Simulation summary

| Crystal | Symmetry | Method | Bulk modulus [GPa] |
|---|---|---|---|
| MgPbSe2 | P-3m1, no. 164 | PBEsol | 58 |